DFT-PBEsol gives NiPt(100) (space group C2/m, No. 12) (4.4 Å thin film) a density of states within about 0.2 eV of the Fermi level of 1.916 states/eV per atom, a spin polarisation near the Fermi level of -70.06 % and a largest spin moment on one atom of 0.884 μB. As measured, undoped KTa0.5Nb0.5O3 (alloy) has a band gap of 3.6 eV. DFT-PBEsol predicts that a Hf-on-Nb substitution (Hf_Nb) in K2TaNbO6 (space group R3m, No. 160) (1 of 4 replaced) has a calculated widest gap near the Fermi level of 2.098 eV and a calculated gap between filled and empty levels of 0.000 eV. r2SCAN+SOC gives a P-on-Te substitution (P_Te) in ThGeTe (space group I4/mmm, No. 139) (1 of 10 replaced) a density of states within about 0.4 eV of the Fermi level of 0.248 states/eV per atom. DFT-PBEsol gives a Sn-on-Bi substitution (Sn_Bi) in rhombohedral BiFeO3 (1 of 6 replaced) a substitution energy of -0.05 eV. DFT-r2SCAN predicts that SnBiSbTe4 (space group P2, No. 3) has a formation energy of -0.13 eV per atom. PET-OMat-S (machine-learned potential) predicts that Ge2BiSbTe5 (space group Cm, No. 8) has a formation energy of -0.10 eV per atom. SevenNet-l3i5+D3(BJ) (machine-learned potential) predicts that Ge substituting for Si in beta-Si3N4 (space group P63/m) (1 in 12) has a substitution energy of 2.63 eV. DFT-PBEsol predicts that hexagonal Li3P(10-10) (3.6 Å thin film) has an ionization potential of 3.07 eV. DFT-PBEsol gives neutral Ta on the Ru site (Ta_Ru) in TiTaRu2 (space group P4/mmm, No. 123) (simulation box of 32 atoms) a mean outward shift of the defect site's first shell of neighbours of 0.018 Å and a largest shift of a host atom of 0.046 Å. rev-vdW-DF2 gives a nanosheet of CdNi2Br6 (space group C2/m, No. 12) (2 layers thick) a mean distance to the nearest neighbour of 2.567 Å, a height between the outermost atoms of 9.341 Å and a mean spacing of the layers of 6.197 Å. DFT-r2SCAN gives a B-on-C substitution (B_C) in ordered Ta0.5Nb0.5C (space group R-3m, No. 166) (1 of 14 replaced) a density of states within about 0.4 eV of the Fermi level of 0.315 states/eV per atom. DFT-PBE gives the (100) surface of SrPbZrTiO6 (space group I-4) (5.7 Å film) a surface energy of 0.65 J/m². DFT-PBE gives AlB3P4 (space group P-43m, No. 215) a bulk modulus of 129 GPa. DFT (LDA) gives ordered PdSn0.5Ge0.5(100) (space group Pmn2_1, No. 31) (3.6 Å thin film) a mean distance to the nearest neighbour of 2.467 Å, a distance between the film's outermost nuclei of 3.002 Å and a shortest distance between two atoms of 2.409 Å. DFT-r2SCAN gives a Nb-on-Mo substitution (Nb_Mo) (3-fold site) in Hf2Mo2C3 (space group R3m, No. 160) (1 of 8 replaced) a density of states within about 0.4 eV of the Fermi level of 0.415 states/eV per atom. DFT-PBEsol gives a Ge-on-Si substitution (Ge_Si) in CsCl-type RuSi (1 of 16 replaced) a density of states within about 0.4 eV of the Fermi level of 0.154 states/eV per atom. DFT (LDA) predicts that a nanosheet of ReSSe (space group R3m, No. 160) (1L) (remark: doubtful) has a work function of 4.44 eV. DFT-PBE gives HfSnSO3 (space group Cm) (remark: doubtful: the cell and its end members may not have kept one structure) an energy of mixing from HfSnO4 and HfSnS4 in the P-421m structure of 107.0 meV/atom. PBEsol+D3(BJ) gives the (010) surface of AgCuS2 (space group P21/c) (7.0 Å film) (remark: doubtful: the gap is so narrow that the bands may be crossed or inverted) a calculated smallest direct gap of 0.263 eV. DFT-r2SCAN predicts that Sc2Ni2Sn(100) (space group P4/mbm, No. 127) (10.7 Å thin film) has a work function of 3.21 eV. DFT-PBEsol gives Co3Au (space group Pm-3m, No. 221) a formation energy of 0.17 eV per atom. DFT (LDA) predicts that CGeSi4 (space group Imm2, No. 44) (remark: doubtful: it includes the strain energy of another functional's geometry) has a formation energy of 0.26 eV per atom. DFT (LDA) gives Ge2AlSi13 (space group P1, No. 1) (distant dopant pair) a calculated widest gap near the Fermi level of 0.382 eV and a calculated gap between filled and empty levels of 0.000 eV. DFT (LDA) gives ordered Cd0.5Zn0.5O(010) (space group Pmn2_1, No. 31) (6.1 Å thin film) a calculated band gap of 0.00 eV.